r2SCAN+rVV10 run on SiO2/Si0.5Ge0.5(001) interface with the Si0.5Ge0.5 strained to Si, Si dangling bond (backed by two Si and one Ge, a centre of the Pb family) near the interface, 0.9 Å into the Si0.5Ge0.5 from interface 1, total charge 0, reaction: Si• + HCl → Si-Cl + H (remark: one path at one site in one model; not checked against measurements) finished: reaction energy for infinitely separated reactants and products = 0.43 eV
r2SCAN meta-GGA run on rutile GeO2, complex formed by substitutional Si on the Ge site and H in an interstitial position, charge +1, Cs symmetry, atom: the defect's Si, with 6 O as neighbours finished: on-site force constant along the stiffest axis (all other atoms fixed) = 33.2 eV/Å², middle eigenvalue of the on-site force-constant matrix with all other atoms held fixed = 25.3 eV/Å², on-site IFC (softest axis, other atoms fixed) = 24.5 eV/Å²
DFT (PBEsol) run on fcc Rh Σ3(112)[1-10] symmetrical tilt grain boundary with Ge solute, A = 0.71 nm² per solute (remark: only its sign in r2SCAN was checked against measurements) finished: free-surface minus interface segregation energy per solute atom (Rice-Wang, negative = embrittling), with the most stable site on either fracture surface = -1.04 eV
LAK on r2SCAN geometries run on amorphous indium zinc oxide with an atomic In:Zn ratio of 5:1, O atom (bonded to 4 In; 3.57 Å from the defect) at two interstitial H from a split H2 (charge 0; as one H on metal and a hydroxyl; the metals nearest to either H are In at 1.8 Å, Zn at 2.3 Å, Zn at 2.4 Å, In at 2.8 Å and In at 2.8 Å) (remark: such values missed their lab check; a learned potential made the glass) finished: electric quadrupole coupling constant C_Q of the O-17 nucleus = 3.12 MHz
r2SCAN on r2SCAN+rVV10 geometries run on glassy HfSiO4, reaction Si-O + H2S → Si-SH + H-O of one molecule with one Si-O bond, attack at the Si of one SiO4 unit, 1.62 Å bond taken as typical, leaving O shared by 2 Si with a bridging angle of 138° (remark: not checked against measurements; a learned potential made the glass; the search is unsure in glasses with a metal) finished: insertion energy of the intact molecule from the gas phase to a site beside the bond in the empty glass = 0.39 eV
r2SCAN+rVV10 run on otherwise hydrogen-passivated Si0.5Ge0.5(001)-2×1 surface, band of the antisymmetric Ge-H stretch of GeH3 bonded to Si (4 modes per cell) at the reacting site after the step Ge2H6(g) → GeH3* + GeH3* (at the two atoms of one dimer (bare Si and bare Si)), simulation cell of 2.5 nm² (remark: the product may have lower forms) finished: intensity-weighted band center in the harmonic approximation = 2138 cm^-1, anharmonic frequency (Morse estimate) = 2061 cm^-1, harmonic wavenumber after deuteration (H → D) = 1524 cm^-1
transition-state theory with Eckart tunneling on r2SCAN-D4//ωB97X-D3(BJ) run on the gas-phase reaction Mo(cyclo[CH2CHCHCHCHCHCH])(CO)2 + Si(OH)(CH3)(OSiH3)2 → MoH(cyclo[CH2CHCHCHCHCHCH])(OSi(CH3)(OSiH3)2)(CO)2, second reactant: a molecular model of a silanol beside a methyl; surface modeled: a low-k organosilicate (remark: not checked against measurements) finished: base-10 logarithm of the limiting high-pressure rate constant k_∞ in cm³ molecule⁻¹ s⁻¹ at 100 °C = -13.9, base-10 logarithm of the limiting high-pressure rate constant k_∞ in cm³ molecule⁻¹ s⁻¹ at 200 °C = -14.5, base-10 logarithm of the limiting high-pressure rate constant k_∞ in cm³ molecule⁻¹ s⁻¹ at 300 °C = -15.0, base-10 logarithm of the limiting high-pressure rate constant k_∞ in cm³ molecule⁻¹ s⁻¹ at 400 °C = -15.2
HSE06 hybrid DFT run on monoclinic HfO2 (P21/c), Mg on Hf's site next to interstitial Li, charge 0, spin 1/2, about C1 symmetry, nucleus: Hf with 7 O at 2.08 to 2.25 Å, 2.25 Å from the atom with the most spin (remark: this charge is never the stable one) finished: net spin within the atom's Voronoi cell = -0.011 electrons, atomic p spin population ρ_p (PAW sphere) = -0.001 electrons, d-orbital spin population in the atom's PAW sphere = -0.011 electrons
DD-PBE0 on HSE06 geometries run on HfZrO4 (Pc), Ga on Hf's site next to La on Zr's site, polar orthorhombic phase, Hf and Zr in alternate (001) planes, charge -1, spin 1/2, about C1 symmetry, nucleus: Zr with 7 O at 2.05 to 2.30 Å, 2.15 Å from the atom with the most spin (remark: this charge is never the stable one; the isotropic part lacks core polarization) finished: ⁹¹Zr dipolar hyperfine term T (A∥ = a_iso + 2T) = -0.41 MHz
HSE06 on r2SCAN geometries run on amorphous indium zinc oxide with an atomic In:Zn ratio of 1:2, O atom (bonded to 4 Zn; to 5 Zn without the defect; 2.88 Å from the defect) at an O vacancy holding one H (charge -1; as H on metal; the missing O was bonded to 4 Zn; nearest metals Zn at 1.7 Å, Zn at 1.8 Å, Zn at 2.3 Å, Zn at 3.2 Å and Zn at 3.4 Å) (remark: such values missed their lab check; a learned potential made the glass; it may ionize in a larger cell; metals trap two of the electrons, and in HSE06 such forms are almost never as stable as charge +1; includes a lasting rearrangement of the glass) finished: electric quadrupole coupling constant C_Q of the O-17 nucleus = 5.94 MHz
harmonic transition-state theory on r2SCAN+rVV10//rev-vdW-DF2 run on loss of one H atom from adsorbed (CH3)3CNH2 to the Ir(111) surface, leaving CH3C(CH2)(CH3)NH2* and H*, at a CO precoverage of 7.8 per nm², A = 1.03 nm² (remark: the same calculation in rev-vdW-DF2 missed its lab check on clean surfaces' barriers; the layer rearranges into a higher form than its reference, and a lower one may exist; may be too fast, as any rise to the separated fragments isn't counted) finished: 200 °C forward rate constant, log10(k/s⁻¹) = 1.7, 300 °C forward rate constant, log10(k/s⁻¹) = 3.6, 400 °C forward rate constant, log10(k/s⁻¹) = 4.9, log10 of the unblocked reaction probability per gas-surface encounter at 300 °C (no blocking by the layer) = -5.1
HSE06 on r2SCAN geometries run on amorphous gallium zinc oxide with an atomic Ga:Zn ratio of 1:2, O atom (bonded to 1 Ga and 3 Zn at 1.90 to 2.12 Å), pristine, quenched model 5 (remark: such values missed their lab check; a learned potential made the glass; the sign means little, as η is near 1) finished: electric quadrupole coupling constant C_Q of the O-17 nucleus = -3.37 MHz